Computed values

[DFT-PBEsol] La3InO [Pm-3m], on the lattice of Pr3InO: calculated energy band gap = 0.0 eV; vs observed: unstrained La3InO (perovskite, Pm-3m): band gap = 0 eV (a metal, no gap)